Calculated properties

crystal, system, method, remark, thermochemical threshold energy at 0 K [eV]
gas-phase ion-pair formation e⁻ + IrCp(CO)(thf) → IrCp(CO)⁻ + THF⁺ + e⁻, thf: tetrahydrofuran, r2SCAN-D4//ωB97X-D3(BJ), not checked against measurements, 8.37
gas-phase ion-pair formation e⁻ + NbCl5(NCMe) → NbCl4(NCMe)⁺ + Cl⁻ + e⁻, NCMe: acetonitrile, r2SCAN-D4//ωB97X-D3(BJ), not checked against measurements, 6.36
gas-phase dissociative electron attachment e⁻ + CuCp(C2H4) → Cu(C2H4) + Cp⁻, -, CCSD(T)//ωB97X-D3(BJ), not checked against measurements, 2.47
the gas-phase dissociative electron attachment e⁻ + Ru(vtms)(CO)4 → Ru(vtms)(CO)3⁻ (rearranged) + CO, vtms: vinyltrimethylsilane, PBE0-D3(BJ)//ωB97X-D3(BJ), not checked against measurements, -0.44
gas-phase ion-pair formation e⁻ + YCl2(OSiMe3) → YCl2⁺ + OSiMe3⁻ + e⁻, -, ωB97M-V//ωB97X-D3(BJ), not checked against measurements, 9.51
gas-phase dissociative ionization e⁻ + Zr(vinyl)(NMe2)3 → Zr(NMe2)3 + C2H3⁺ + 2 e⁻, -, B2GP-PLYP-D3(BJ)//ωB97X-D3(BJ), not checked against measurements, 12.21
gas-phase ion-pair formation e⁻ + SiCl(NMe2)2 → SiCl(NMe2)⁻ + NMe2⁺ (rearranged) + e⁻, -, CCSD(T)//ωB97X-D3(BJ), not checked against measurements, 7.48
gas-phase ion-pair formation e⁻ + Cu(hfac)2 → Cu(hfac)⁺ + hfac⁻ + e⁻, hfac: hexafluoroacetylacetonato, B2GP-PLYP-D3(BJ)//ωB97X-D3(BJ), not checked against measurements, 8.26
"e + WOCl4(pyridine) → WCl4(pyridine) + O⁻ (dissociative attachment, gas phase)", py: pyridine, ωB97M-V//ωB97X-D3(BJ), not checked against measurements, 4.07
the gas-phase dissociative ionization e⁻ + Nb(iPr)F4 → NbF4⁺ + iPr + 2 e⁻, -, B2GP-PLYP-D3(BJ)//ωB97X-D3(BJ), not checked against measurements, 10.34
gas-phase CO⁺ formation via e⁻ + Mn(OH)(CO)3 → Mn(OH)(CO)2 + CO⁺ + 2e⁻, -, CCSD(T)//ωB97X-D3(BJ), not checked against measurements; some of this molecule's thresholds have a large triples correction; a ground state's spin is unsure; spin-contaminated, 15.70
gas-phase dissociative ionization e⁻ + CoCp(NCMe) → CoCp⁺ + MeCN + 2 e⁻, NCMe: acetonitrile, ωB97M-V//ωB97X-D3(BJ), not checked against measurements; a ground state's spin is unsure, 8.10
the gas-phase ion-pair formation e⁻ + SnH(NMe2) → SnH⁻ + NMe2⁺ (rearranged) + e⁻, -, B2GP-PLYP-D3(BJ)//ωB97X-D3(BJ), not checked against measurements, 7.43
gas-phase dissociative electron attachment e⁻ + Sb(NEtMe)2(OH) → Sb(NEtMe)(OH) + NEtMe⁻, -, B2GP-PLYP-D3(BJ)//ωB97X-D3(BJ), not checked against measurements, 1.86
gas-phase dissociative electron attachment e⁻ + LaCp2(SiH3) → LaCp(SiH3) + Cp⁻, -, B2GP-PLYP-D3(BJ)//ωB97X-D3(BJ), not checked against measurements, 2.80
the gas-phase dissociative ionization e⁻ + Cr(CO)4(PMe3) → Cr(CO)3(PMe3)⁺ + CO + 2 e⁻, -, B2GP-PLYP-D3(BJ)//ωB97X-D3(BJ), not checked against measurements; a ground state's spin is unsure, 9.12